| formula | symmetry | case | theory | remark | result |
|---|---|---|---|---|---|
| amorphous GaZnO_x (Ga/Zn = 2/1) | - | Ga atom (bonded to 4 O; 3.17 Å from the defect) at an O vacancy with one H 3.5 Å away (charge -1; as H on metal; the missing O was bonded to 2 Ga and 1 Zn; the metals nearest to the vacant site are Ga at 1.3 Å, Ga at 1.8 Å, Zn at 2.1 Å, Ga at 3.2 Å and Ga at 3.5 Å) | LAK on r²SCAN geometries | such values missed their lab check; a learned potential made the glass; metals trap two of the electrons | quadrupole coupling C_Q of ⁷¹Ga 30.7 MHz |
| the aqueous cleavage of the Si-O bond of Si(OSiH3)F2-OSiH3 (a cluster model of SiO2) by acid hydrolysis with H3O⁺ | - | 2 further explicit waters, etchant at 1 mol/L, associative path | DLPNO-CCSD(T)/CBS//B3LYP-D4 plus ωB97M-V/SMD solvation | this method missed its lab check; a lower path may exist; probably too high, as the hydronium must stay beside the bond | Gibbs energy barrier at 25 °C (largest rise from the reactants or any minimum reached first) 91.8 kJ/mol; log10 of the Eyring rate per bond in s⁻¹ (25 °C, 1 mol/L of etchant) -3.3 |
| MoP | P-6m2 | O trapped at a vacancy of P | r²SCAN+rVV10 on rescaled r²SCAN geometries | not checked against measurements | log10 of the vacancies per host atom needed to trap half of the O (100 °C) -38.4; log10 of the vacancies per host atom needed to trap half of the O (400 °C) -21.6; log10 of the vacancies per host atom needed to trap half of the O (800 °C) -13.8 |
| TiN (titanium mononitride) | Fm-3m, cubic | Ir_i | RPBE on r²SCAN geometries | not checked against measurements | solution energy (against bulk Ir) 10.08 eV |
| single Mn atom inserted into an amorphous SiN:H network with 20 at.% H | - | charge state +1, E_F at midgap, averaged over the lowest-energy site of each cell | PBEsol on r²SCAN geometries | not checked against measurements; the glass is a bond-switching model; charge or spin leaves the guest in some cells; an electronic state is unsure; the guest binds to a flaw of the glass in some cells; this method may prefer other sites | solution energy (against bulk Mn) 2.06 eV; solution energy (against a free Mn atom) -2.49 eV |
| MgO (magnesia) | Fm-3m, cubic | nearest-neighbor Ti_Mg–V_Mg pair, charge +1, spin 1/2, about Cs symmetry, nucleus: O with 6 Mg at 2.08 to 2.14 Å, 2.93 Å from the atom with the most spin | DFT-HSE06 | HSE06, which gave the structure, may spread the hole too far | principal ¹⁷O hyperfine value (smallest in size) 3.38 MHz; principal ¹⁷O hyperfine value (middle in size) 3.41 MHz; principal ¹⁷O hyperfine value (largest in size) -15.3 MHz; core-polarization part of the isotropic ¹⁷O hyperfine coupling 5.07 MHz |
| diffusion of the interstitial C in bulk Al3Sc | - | - | RPBE+D4 | the same calculation in r2SCAN missed its lab check | migration barrier 1.86 eV |
| α-quartz SiO2 | P3221 | Mg on Si's site next to interstitial K, charge 0, spin 1/2, about C1 symmetry, nucleus: Si with 4 O at 1.59 to 1.66 Å, 3.65 Å from the atom with the most spin | DFT-HSE06 | HSE06, which gave the structure, may spread the hole too far; the isotropic part lacks core polarization | isotropic ²⁹Si hyperfine coupling a 5.33 MHz; axial ²⁹Si hyperfine coupling b (A∥ = a + 2b) -2.01 MHz |
| reaction MnI(CO)3(g) + e⁻ → MnI(CO)2⁻(g) + CO(g) | - | - | CCSD(T)//ωB97X-D3(BJ) | not checked against measurements; some of this molecule's thresholds have a large triples correction; a ground state's spin is unsure | thermochemical threshold energy at 0 K -0.63 eV |
| GaN(0001) carrying 0.75 F per outermost Ga atom, with 1.9 N/nm² each replaced by 3 F | - | 1.05 nm² surface cell | r²SCAN+rVV10 | the polar slab has an unscreened field | highest occupied level of the slab's upper half (relative to vacuum) -8.14 eV; lowest unoccupied level of the slab's upper half (relative to vacuum) -5.60 eV |
| reaction Sc(Me-amd)(Cp)* → Sc(Cp)* + Me-amd* on Sc/Si-terminated ScSi(010) (axes c < a < b) | - | Me-amd: N,N'-dimethylacetamidinate | rev-vdW-DF2 | - | Sc-N distance in the transition state (breaking bond) 4.10 Å; magnitude of the transition state's imaginary frequency (rigid slab) 28 cm-1; net Bader charge on the adsorbate in the transition state -0.49 e; zero-point correction to the forward barrier 0.03 eV |
| interstitially dissolved H in the subsurface region of Ti5Si3(0001) terminated by Si and Ti | - | adsorbate density 10.4 H nm⁻² (5/cell), lowest-energy position of the weakest-bound atom for depths from 2.15 to 4.3 Å, remaining adsorbates on the surface | rev-vdW-DF2 | - | height of H above the clean surface's top atoms -3.88 Å; distance from H to the nearest Ti 2.21 Å; distance from H to the nearest other H of the layer 4.40 Å; Bader charge of H -0.66 e |
| the aqueous cleavage of the Si-O bond of Si(OSiH3)(OH)2-OSiH3 (a cluster model of SiO2) by H3PO4 | - | 6 further explicit waters, etchant at 1 mol/L, associative path | PBE0-D3(BJ)/SMD//B3LYP-D4 | this method missed its lab check | Gibbs energy of the reactant complex relative to the separated reactants (25 °C) 19.1 kJ/mol; Gibbs energy of the first transition state relative to the separated reactants (Si-O forms, 25 °C) 68.8 kJ/mol; Gibbs energy of the first intermediate relative to the separated reactants (adduct, 25 °C) 58.4 kJ/mol; Gibbs energy of the second transition state relative to the separated reactants (H transfer, 25 °C) 71.0 kJ/mol; Gibbs energy of the second intermediate relative to the separated reactants (adduct, 25 °C) 64.1 kJ/mol; Gibbs energy of the third transition state relative to the separated reactants (Si-O breaks, 25 °C) 69.6 kJ/mol |
| adsorbed I atom on C2H5-precovered Ru(0001), C2H5 precoverage 4.9 × 10¹⁴ cm⁻² | - | surface cell area 1.02 nm² | rev-vdW-DF2 | this method missed its lab check on clean surfaces; the layer has a lower arrangement that the search missed; the search may have missed a lower arrangement of the layer | adsorption energy (negative if bound) -3.41 eV; change in adsorption energy from the clean surface (positive if weaker) 0.29 eV |
| α-aluminum oxide | - | Ta_Al, charge 0, spin 1, about C3 symmetry, nucleus: Al with 6 O at 1.84 to 2.00 Å, 3.5 Å from the atom with the most spin, mean of 3 alike | DFT-HSE06 | the isotropic part lacks core polarization | principal ²⁷Al hyperfine value (smallest in size) 8.82 MHz; principal ²⁷Al hyperfine value (middle in size) 8.89 MHz; principal ²⁷Al hyperfine value (largest in size) 11.2 MHz |
| beta-silicon nitride | - | nearest-neighbor C_Si–Hf_Si pair, charge +1, spin 1/2, about C1 symmetry, nucleus: N with 3 Si at 1.74 to 1.75 Å, 2.89 Å from the atom with the most spin | PBEsol on HSE06 geometries | - | isotropic ¹⁴N hyperfine coupling a 3.43 MHz; axial ¹⁴N hyperfine coupling b (A∥ = a + 2b) 3.44 MHz; quadrupole coupling eQVzz/h of ¹⁴N -1.67 MHz; net spin on the atom (in its Voronoi cell) 0.064 electrons |
| reaction Hf(CH2)(CH3)Cp2* → Hf(CH3)Cp2* + CH2* on Hf/N-terminated HfN(100) | - | - | rev-vdW-DF2 | this method missed its lab check | activation barrier from the adsorbed reactant 1.19 eV |
| W2C | P-31m | dissolved Au, rich limits set by the pure elements or spontaneous vacancies, ignoring other compounds | DFT-r2SCAN | this method missed its lab check | equilibrium activation energy of diffusion by W vacancies, from its most stable site (W-rich) 4.10 eV; equilibrium activation energy of diffusion by W vacancies, from its most stable site (C-rich) 4.06 eV |
| clean Rh(111) | - | band of the symmetric Rh-Si stretch of SiH bonded to three Rh (one mode per cell) at the reacting site before the step SiH3* → SiH2* + H* (earlier: SiH4 dissociates at its bond to H), cell area 1.0 nm² | r²SCAN+rVV10 | such values missed their lab check in r2SCAN+rVV10; two H had left the Si atom beforehand, which the equation doesn't show | harmonic wavenumber 449 cm-1; harmonic wavenumber with D in place of H 442 cm-1 |
| RuTi | Pm-3m | Rh migration by the vacancy mechanism, starting from Rh on Ti's site and a vacancy of Ti, whose lowest pair has Rh moved to Ru's site, rich limits set by the pure elements or spontaneous vacancies, ignoring other compounds | RPBE on r²SCAN geometries | the same calculation in r2SCAN missed its lab check; an upper bound; diffusion in real samples may be far faster | activation energy of diffusion with equilibrium vacancies (Ru-rich) 4.26 eV; activation energy of diffusion with equilibrium vacancies (Ti-rich) 5.74 eV |
| the gas-phase ligand exchange AlF3 + BBr3 → AlBrF2 + BBr2F | - | - | ωB97X-D3(BJ) | - | Al-F distance (reacting bond in the first reactant) 1.64 Å; Al-F Mayer bond order (reacting bond in the first reactant) 1.15; Hirshfeld charge on the Al in the first reactant 0.86 e; B-Br distance (reacting bond in the second reactant) 1.89 Å; B-Br Mayer bond order (reacting bond in the second reactant) 1.38; Hirshfeld charge on the B in the second reactant 0.09 e |
| Ni_i in amorphous HfSiO4 | - | in charge state +1, mean value across supercells | DFT-r2SCAN | a learned potential made the glass | Bader charge of Ni (at the transition state of migration) 0.78 e; net spin moment (at the transition state of migration) 1 μB; distance from Ni to its nearest atom (at the transition state of migration) 1.99 Å; strain energy of the glass (at the transition state of migration) 0.71 eV |
| Pca2₁ ZrO2 with 3.12% Al on cation sites and 1.56% Cl on anion sites | - | 0 GPa, one Zr31AlO63Cl quasirandom supercell, spatially uniform +P to −P switching, tetragonal pathway | r²SCAN+rVV10 | - | mean travel of the anions relative to the cations 0.496 Å; effective charge of an anion over its travel -1.94 e |
| NiSi2 (nickel disilicide) | Fm-3m, cubic | vacancy-assisted tungsten migration, Ni-site substitutional–vacancy pair, vacancy also on the Ni site | RPBE on r²SCAN geometries | the same calculation in r2SCAN missed its lab check | activation energy of diffusion at a fixed vacancy concentration 2.81 eV |
| Bi_i in amorphous W64B20N16 | - | relaxed from the largest voids, site-averaged | DFT-r2SCAN | not checked against measurements; a learned potential made the glass | solution energy (against bulk Bi) 3.04 eV |
| surface step Ni(CH2CHCH2)2* + H* → Ni(CH2CHCH2)* + CH3CHCH2* on the Ni/Si-terminated NiSi(111) surface at a preadsorbed H coverage of 2.6 nm⁻² | - | surface cell area 1.16 nm² | r²SCAN+rVV10//rev-vdW-DF2 | the same calculation in rev-vdW-DF2 missed its lab check on clean surfaces' barriers; the layer rearranges into a higher form than its reference, and a lower one may exist | activation barrier from the separately adsorbed reactants 0.70 eV; energy of the transition state less that on the clean surface, both relative to the gas 0.35 eV |
| polar orthorhombic hafnia | Pca21, orthorhombic | nearest-neighbor Si_Hf–O_i pair, charge +1, spin 1/2, about C1 symmetry, nucleus: Si with 6 O at 1.72 to 1.89 Å, part of the defect, 1.81 Å from the atom with the most spin | r²SCAN on HSE06 geometries | the electron may be partly the host's own | net spin on the atom (in its Voronoi cell) -0.006 electrons |
| the reaction HCOOH* → HCOO* + H* on Mo(321) precovered with 9.0 CO per nm² | - | 1.11 nm² cell | RPBE//rev-vdW-DF2 | the layer has a lower arrangement that the search missed; the search may have missed a lower arrangement of the layer | energy of the transition state less that on the clean surface, both relative to the gas 1.02 eV |
| monoclinic zirconium dioxide | - | nearest-neighbor Si_Zr–V_Zr pair, charge -4, C1 symmetry, local vibrational mode: the highest of 3, mainly a stretch of O-Si | RPBE at r²SCAN's lattice | its lab check passed, but had no case like this | harmonic wavenumber 1052 cm-1 |
| bare GaAs(110) | - | band of the antisymmetric deformation of CH3 bonded to Si (mixed with the antisymmetric deformation of CH3 bonded to N; umbrella of CH3 bonded to N; 7 modes per cell) at the reacting site after the step SiMe3(NMe2) → SiMe3* + NMe2*, 1.4 nm² cell | r²SCAN+rVV10 | the product may have lower forms | harmonic wavenumber of the band's lowest mode 1417 cm-1; harmonic wavenumber of the band's highest mode 1454 cm-1 |
| amorphous InGaO_x (In/Ga = 1/1) | - | O atom (of a hydroxyl; neighbours Ga at 1.88 Å (which has 4 O), In at 2.12 Å (6 O); H at 0.994 Å; 0.99 Å from the defect) at interstitial H (charge +1; as a hydroxyl; nearest metals Ga at 2.5 Å, In at 2.7 Å, In at 2.7 Å, Ga at 2.8 Å and In at 3.1 Å), 1 eV line broadening, absolute energy scale set by the measured peak of ZnO | r²SCAN with half a core hole | such values missed their lab check; a learned potential made the glass | onset of the O K-edge absorption (where the cross-section reaches 0.25 Mb) 533.14 eV; centroid of the O K-edge absorption (over 528 to 548 eV) 540.64 eV; peak energy of the O K-edge absorption (1st of 3 peaks) 535.9 eV; peak energy of the O K-edge absorption (2nd of 3 peaks) 541.5 eV; peak energy of the O K-edge absorption (3rd of 3 peaks) 545.7 eV |
| Al4Sb3As | P-43m | interstitial Cl, an ordered alloy | DD-RSH-CAM | a lower state may be missing; this method missed its lab check | highest stable charge 1 e; lowest stable charge -1 e |